Simulation summary

amorphous In-Ga oxide (In:Ga = 1:5), Ga atom (bonded to 4 O at 1.80 to 1.92 Å), defect-free, quenched sample 8 / r2SCAN with semicore states (remark: such values missed their lab check; a learned potential made the glass) / C_Q(⁷¹Ga) 21.1 MHz
wurtzite AlN (P63mc), O on N's site next to Y on Al's site, charge -1 / DFT-r2SCAN / Bader partial charge q on one nitrogen atom lying 3.3 Å from the defect center -2.42 e / mean Bader charge on 2 N atoms at 3.5 Å from the defect centre -2.41 e / mean Bader charge on 2 Al atoms at 3.7 Å from the defect centre 2.39 e / Bader partial charge q on one aluminum atom lying 4.1 Å from the defect center 2.40 e / Bader partial charge q on one nitrogen atom lying 4.5 Å from the defect center -2.39 e
fluorinated bixbyite In2O3(111) bearing 3.4 F per nm² in bridging sites, recoil ejection of O from the surface, individual trajectory of oxygen recoiling perpendicularly outward from 1.83 Å below the slab's highest atom, initial kinetic energy 8.18 eV, 4 O–In bonds to the surface, 0 K, 1.78 nm² cell / r2SCAN molecular dynamics / magnetization integrated over the atomic spheres of the O at 62.97 fs 1.43 μ_B / magnetization integrated over the atomic spheres of the O at 79.06 fs 1.50 μ_B
clean Al(111), band of the Al-N stretch of N bonded to Al, two C and Hf (mixed with the motion of the slab's own bonds; one mode per cell) at the reacting site after the step Hf(NMe2)4 → Hf(NMe2)3* + NMe2*, 1.1 nm² surface cell / r2SCAN+rVV10 (remark: such values missed their lab check in r2SCAN+rVV10; the product may have lower forms) / ω_harm 321 cm^-1 / harmonic wavenumber ν̃ of the deuterated analogue (D instead of H) 300 cm^-1
surface reaction H2(a) → 2 H(a) on molybdenum (321) precovered with 1.8 ethylbenzene (PhEt) molecules per square nanometre, 1.67 nm² cell, PhEt: ethylbenzene / r2SCAN+rVV10//rev-vdW-DF2 (remark: the same calculation in rev-vdW-DF2 missed its lab check on clean surfaces' barriers) / reverse reaction barrier with respect to separately adsorbed products 1.31 eV / transition-state energy referenced to the vapour-phase reactant -0.43 eV
lone Bi adatom at a square-microfaceted A step on Zn(0001) / r2SCAN+rVV10 / distance to the closest Zn atom at the foot of the step 2.76 angstrom / q_B at the foot of the step -0.12 e / Hirshfeld spin moment, absolute value, at the step's foot 0.00 μ_B
hexagonal GaN, Be-Mn pair (Be_i–Mn_Ga), charge +2, spin 2, about Cs symmetry, nucleus: Ga with 4 N at 1.94 to 1.95 Å, 3.18 Å from the atom with the most spin, mean of 2 alike / DFT-HSE06 (remark: the isotropic part lacks core polarization) / smallest-magnitude principal value of the ⁶⁹Ga hyperfine tensor 12.6 MHz / intermediate-magnitude principal value of the ⁶⁹Ga hyperfine tensor 13.4 MHz / ⁶⁹Ga A-tensor eigenvalue of largest magnitude 16.1 MHz
anatase TiO2 (#141), Cr dopant on a Ti site (Cr_Ti), charge state 0, spin S = 1, roughly C2v local symmetry / PBEsol on HSE06 geometries / integrated spin density summed over all Cr sites 1.83 electrons / integrated spin density summed over all O sites 0.02 electrons / integrated spin density summed over all Ti sites 0.15 electrons
Mg_6/m-HfO2(-111) with 2.3 terminal OH/nm² and 2.3 bridging OH/nm², non-reacted adsorption configuration / HSE06+D3(BJ)//r2SCAN+rVV10 (remark: the same calculation in r2SCAN+rVV10 missed its lab check; the flat form isn't level) / total energy difference, heaped or upright configuration minus flat-lying configuration -0.27 eV
Ta4N5 (I4/m), Ni on Ta's site, rich limits set by the pure elements or spontaneous vacancies, ignoring other compounds / PBEsol on r2SCAN geometries (remark: not checked against measurements) / dissolution energy of Ni from bulk Ni (Ta-rich) 3.61 eV / dissolution energy of Ni from bulk Ni (N-rich) 0.78 eV
zinc-doped wurtzite BeO (25% of cation sites), zero pressure, one Be36Zn12O48 SQS, single-domain state / DFT-HSE06 (remark: not checked against measurements) / second-order elastic constant C11 352 GPa / second-order elastic constant C12 129 GPa / second-order elastic constant C13 110 GPa / second-order elastic constant C33 374 GPa / second-order elastic constant C44 103 GPa
dissociation step *W(C2H5)F → *WF + *C2H5 on the (110) facet of W / optB88-vdW//rev-vdW-DF2 (remark: this method puts whole depositions too far uphill) / reaction energy relative to isolated adsorbed species, without coadsorbate interactions 0.02 eV